Calculated properties

formula	space group	method	formation energy per atom [eV per atom]
LiPtBi	F-43m	r²SCAN	-0.5